DFT results

| Formula | Space group | System | Theory | Remark | Principal component of A(¹⁷⁷Hf) with the smallest absolute value [MHz] | Hafnium-177 hyperfine interaction tensor eigenvalue with the middle absolute value [MHz] | Hafnium-177 hyperfine interaction tensor eigenvalue farthest from zero [MHz] |
|---|---|---|---|---|---|---|---|
| HfO2 | Pca21 | W on Hf's site, charge -2, spin 1, about C1 symmetry, nucleus: Hf with 7 O at 2.06 to 2.21 Å, 3.45 Å from the atom with the most spin | HSE06 | hardly checked against measurements for such a metal; this charge is never the stable one; the electron may be partly the host's own; the isotropic part lacks core polarization | 5.54 | 5.97 | 6.42 |